- SrLa2Cu6 [P6/mmm, No. 191], (10-10) facet, 19.1 Å thick film: PET-OMAD-S (machine-learned potential) E_surf 1.01 J/m^2
- Tl2CdGeS4 [I-42m, No. 121], (100) facet, 11.5 Å thick film: r²SCAN E_surf 0.21 J/m^2
- B2 YAl, (110) facet, 7.6 Å thick film: r²SCAN E_surf 1.22 J/m^2
- Cs2AgAuCl2Br4 [I4/mmm], (100) surface, 15.1 Å film: HSE E_surf 0.09 J/m^2